gaseous NbCp(CO)4
functional: PBE0-D3(BJ)
closest niobium-carbon contact between central atom and ligand: 2.069 angstrom
d$_{max}$(Nb-C), central Nb to ligand C: 2.446 angstrom
intrinsic atomic orbital (IAO) charge on the central Nb: 0.48 e
Bader atomic charge at the Nb centre: 1.64 e